First-principles data

BaNbNO₂ (space group P4mm) by PET-OMAD-S (machine-learned potential) → elastic constant C44 85.99 GPa, Poisson's ratio (Hill average) 0.230, longitudinal speed of sound in a polycrystal 5.832 km/s, transverse speed of sound in a polycrystal 3.455 km/s, elastic Debye temperature 470.9 K
TiTa₂Nb₃ (space group P4/mmm), uniaxial [110] strain of +1.5% by DFT-PBEsol → density of states within about 0.2 eV of the Fermi level 1.627 states/eV per atom, energy relative to the unstrained cell 1.295 meV/atom, uniaxial stress, positive in tension 1.555 GPa
In4GaPAs4 (space group R3m) by EV93 (remark: doubtful: the gap is so narrow that the bands may be inverted) → mean electron mass 0.03 m_e
TiNbZn₄ (space group F4̄3m) by MACE-MPA-0 (machine-learned potential) → volume 15 Å³/atom
Au₃SbSeTe₃ (space group R3m) by DFT-PBEsol → lowest optical phonon at the zone centre (negative if imaginary) 23.79 cm⁻¹
HgZn3S4 (space group P-43m) by B3LYP+SOC → volume 22 Å³/atom
SnCGe₂ (space group P4̄m2), lattice fixed to that of SnSiGe₂ by DFT-PBEsol → mean distance to the nearest neighbour 2.427 Å, mean distance from the C site to its 4 nearest neighbours 2.315 Å
CsRbCd2P2 (space group P4mm) by DFT-HSE06 → calculated band gap 1.3 eV
V₃S₄Se₂ (space group P3m1), lattice fixed to that of Sn₃S₄Se₂ by LAK → net moment 0.4 μB/atom
Ca₂Cu₃Ga (space group Cm) by BEEF-vdW → energy of formation -0.2 eV/atom
Rb₃TlCl₄ (space group I4/mmm) by DFT-r2SCAN → energy of formation -2.0 eV/atom
YMnNiGe2 (space group F222) by PBEsol+DMFT → largest lasting moment of a d shell in the paramagnet 2.532 μB, largest instantaneous moment of a d shell 2.960 μB